TiSiO4 (space group #119) was studied in PBEsol, where its GH equals 25.93 GPa, its Hill-averaged Young's modulus equals 72.44 GPa, its Voigt-Reuss-Hill Poisson ratio ν_VRH equals 0.397, its polycrystalline longitudinal sound velocity equals 8.972 km/s and its transverse sound velocity vt of the polycrystalline aggregate equals 3.711 km/s.
YTlS2 (space group #166) was studied in PBEsol, where its GH equals 29.43 GPa, its Hill-averaged Young's modulus equals 74.19 GPa, its c11 equals 92.44 GPa, its c12 equals 26.56 GPa and its c13 equals 33.95 GPa.